Computed values

Crystal  Symmetry  Case  experiment  Method  Remark  Conduction-band effective mass [mₑ]
19H-SiC  P3m1  ε_biax = +2.25% in the (112̄0) plane, all other strains zero  unstrained SiC (6H, P63mc): electron mass 0.69 m_e  GGA-PBEsol  -  0.41
In2GaP3  Imm2  +1.6% uniaxial strain along [010], other dimensions held  -  PBEsol+D3  -  0.07
monoclinic ordered CuGa₀.₅Al₀.₅O₂  Pc  -  -  PBE+D4  doubtful: the gap is so narrow that the bands may be inverted  0.67
Si2N2O  Cmc21  -  -  r2SCAN meta-GGA  -  0.46
rhombohedral Hf₄Pt₃NiGe₄  R3m  -  -  GGA-PBEsol  -  1.09
trigonal CdZn₂S₃  P3m1  +0.8% isotropic strain within the (0001) plane  -  mBJ  -  0.28
AlAs  -  -  electron mass 0.71 m_e (density-of-states, X minimum)  mBJ  -  0.36
monoclinic ordered In₀.₇₅Sc₀.₂₅N  Pc  using the In₃AlN₄ cell parameters  -  r2SCAN meta-GGA  -  0.21
trigonal ordered In₀.₅Ga₀.₅S₀.₁₂₅Se₀.₈₇₅  P3m1  -1.5% isotropic strain within the (0001) plane  -  PBE+D3(BJ)  -  0.12
monoclinic ordered Sn₀.₁₂₅Si₀.₈₇₅C  Cm  under +4.5% shear between [001] and [010]  -  LAK  -  0.37
spinel Na₂MoO₄  -  +1% uniaxial strain parallel to [001]  -  PBEsol+U  doubtful: the result may have an error that comes from the set-up or the analysis  4.47
trigonal ordered W₀.₅Mo₀.₅Se₁.₅Te₀.₅  P3m1  -3.6% isotropic strain within the (0001) plane  -  PBE+D3(BJ)  -  0.43